Calculated properties

rhombohedral SiGe (space group R-3m, rhombohedral), neutral germanium on the silicon site (GeSi), 64-atom cell, Ge-rich; r2SCAN meta-GGA (remark: doubtful: it includes the strain energy of another functional's geometry); energy of formation: 0.04 eV
monoclinic LiMnO2 (space group P2/c, monoclinic), neutral lithium on the manganese site (LiMn), 32-atom cell, from the pure elements; DFT (PBE); energy of formation: 0.01 eV